First-principles data

| Crystal | Symmetry | System | Theory | Remark | Result |
|---|---|---|---|---|---|
| LiScPtGe | F-43m | - | MS0 | - | computed widest band gap in the vicinity of the Fermi level 0.948 eV; computed ε(lowest unoccupied) − ε(highest occupied) 0.948 eV |
| Cu3FeSe4 | P-43m | Ga substituting for Fe, 1 in 4 | hybrid DFT (HSE06) | - | net magnetic moment of the simulation cell (spin only) 7 Bohr magnetons; maximum atom-resolved spin moment 3.388 Bohr magnetons |
| YAlGeO5 | Pbam | F at the O position (next to 2 Ge), substituted fraction x = 1/20 | DFT (r2SCAN) | - | computed widest band gap in the vicinity of the Fermi level 3.362 eV; computed ε(lowest unoccupied) − ε(highest occupied) 0.081 eV |
| Mg2Zn5S7 | R3m | - | DFT-PBEsol | - | computed widest band gap in the vicinity of the Fermi level 2.215 eV; computed ε(lowest unoccupied) − ε(highest occupied) 2.215 eV |
| A15 Nb3Ir | - | - | optB88-vdW | - | average DOS within approximately ±0.4 eV of the Fermi level 0.821 states/eV per atom |
| La4Rh | I41/amd | - | DFT (r2SCAN) | - | average DOS within approximately ±0.4 eV of the Fermi level 1.164 states/eV per atom |
| MoCr(110) surface | Pm-3m | 6.3 Å thick film | DFT (LDA) | - | vacuum work function 5.07 eV |
| VMnCoSi(110) surface | F-43m | 5.9 Å thick film | vdW-DF | doubtful: it includes the strain energy of another functional's geometry | E_surf 2.07 J m⁻² |
| ScZnSn | Pnma | (001) surface, 12.3 Å film | r2SCAN+D3(BJ)-ATM | - | average DOS within approximately ±0.2 eV of the Fermi level 0.497 states/eV per atom |
| Ca3RhZn3 | P-1 | Zr at the Ca position (8-fold site), substituted fraction x = 1/12 | HISS | - | average DOS within approximately ±0.4 eV of the Fermi level 0.462 states/eV per atom |
| Ba3Cr2S6 | R-3c | - | DFT (r2SCAN) | not the ground state | maximum atom-resolved spin moment 2.991 Bohr magnetons |
| InAl2BAs4(11-20) surface | R3m | 9.8 Å thick film | DFT (r2SCAN) | - | EA 4.21 eV |
| ordered AlAs0.5Sb0.5 | P3m1 | neutral vacant Sb site (site 1 of 2), 32-atom cell, μ_i = μ_i(pure element) | hybrid DFT (HSE06) | doubtful: it includes the strain energy of another functional's geometry | ΔE_f 3.71 eV |
| Ti9Zn3CN2 | P-3m1 | - | DFT (LDA) | doubtful: it includes the strain energy of another functional's geometry | mixing enthalpy with respect to Pm-3m Ti3ZnN and Pm-3m Ti3ZnC -1.917 meV atom⁻¹ |
| Au5Cu6Zn | Immm | (001) surface, 17.7 Å film | vdW-DF2 | - | vacuum work function 5.13 eV |
| WIr5Al4 | P4/mmm | - | DFT (r2SCAN) | - | lattice parameter a 2.922 Å; c-axis length 16.01 Å; D_calc 15.21 g/cc; average nearest-neighbor distance 2.593 Å; minimum atomic pair distance r_min 2.562 Å |
| Nb3Mo9Al4 | P-4m2 | neutral Mo-on-Al antisite (next to 10 Mo and 2 Nb), 32-atom cell | WC | - | average DOS within approximately ±0.4 eV of the Fermi level 0.552 states/eV per atom |
| La2C2O | - | (010) film, about 9 Å thick (on the ordered crystal's own axes) | BLYP | - | average DOS within approximately ±0.2 eV of the Fermi level 0.259 states/eV per atom |
| Mg3Y3Au2Cu(10-10) surface | P-62m | 19.6 Å thick film | WC | doubtful: it includes the strain energy of another functional's geometry | E_surf 1.53 J m⁻² |
| MgPb2S3 | P-3m1 | - | DFT-PBEsol | - | cell volume per atom 22.9 Å3/atom |
| HfAuAg(100) surface | P4/nmm | 10.3 Å thick film | hybrid DFT (HSE06) | doubtful: it includes the strain energy of another functional's geometry | E_surf 1.58 J m⁻² |
| Y4Zn3In | R-3m | Al substituting for In, 1 in 4 | BEEF-vdW | - | average DOS within approximately ±0.4 eV of the Fermi level 0.827 states/eV per atom |
| NbMo3S4Se4 | Cm | sheet, 1-layer | BEEF-vdW | - | average DOS within approximately ±0.2 eV of the Fermi level 0.340 states/eV per atom |
| PbCd3Se2Te2 | Cm | As at the Te position (next to 4 Cd), substituted fraction x = 1/8 | DFT-PBEsol | doubtful | net magnetic moment of the simulation cell (spin only) 0.286 Bohr magnetons; maximum atom-resolved spin moment 0.024 Bohr magnetons |
| PuNi2Si2 | I4/mmm | - | DFT-PBEsol | - | average DOS within approximately ±0.4 eV of the Fermi level 1.717 states/eV per atom; maximum atom-resolved spin moment 4.693 Bohr magnetons |
| InAlAsSb(100) surface | Pmmn | 22.5 Å thick film | HISS | doubtful | average DOS within approximately ±0.2 eV of the Fermi level 0.285 states/eV per atom |
| FeW3(110) surface | Fm-3m | 8.7 Å thick film | DFT-PBEsol | - | average nearest-neighbor distance 2.595 Å; distance between the top and bottom atomic planes of the slab 6.474 Å; minimum atomic pair distance r_min 2.545 Å |
| Ti3Ni4Si4 | C2/m | - | hybrid DFT (HSE06) | - | computed ε(lowest unoccupied) − ε(highest occupied) 0.000 eV |
| UAu2Sn | R-3m | Ni at the Au position, substituted fraction x = 1/16 | SOGGA | - | average DOS within approximately ±0.4 eV of the Fermi level 1.677 states/eV per atom; spin polarization P close to the Fermi level 0.42 %; net magnetic moment of the simulation cell (spin only) 0.102 Bohr magnetons; maximum atom-resolved spin moment 2.054 Bohr magnetons |
| BaHfSe3 | Cmcm | (010) surface, 10.7 Å film | HISS+SOC | - | EA 3.79 eV |
| Tl2Cr2PbO8 | R-3m | neutral Cr on the Tl site, supercell of 26 atoms | DFT (LDA) | - | computed ε(lowest unoccupied) − ε(highest occupied) 0.000 eV |
| Ca2PdIn | P4/mmm | (110) surface, 9.9 Å film | hybrid DFT (HSE06) | - | vacuum work function 3.04 eV |